First-principles data

LAK on r2SCAN geometries predicts that an O atom (of a hydroxyl; neighbours In at 2.19 Å (which has 6 O), Zn at 2.24 Å (4 O), In at 2.27 Å (6 O); H at 0.991 Å; 0.99 Å from the defect) at interstitial H (charge -1; as a hydroxyl; nearest metals Zn at 2.1 Å, In at 2.5 Å, In at 2.5 Å, In at 2.6 Å and In at 3.2 Å) in amorphous oxide of In and Zn in the atomic ratio 5:1 (remark: such values missed their lab check; a learned potential made the glass; it may ionize in a larger cell; metals trap two of the electrons, and in HSE06 such forms are almost never as stable as charge +1) has an oxygen-17 quadrupolar coupling C_Q of -5.11 MHz and an EFG asymmetry parameter η of 0.58.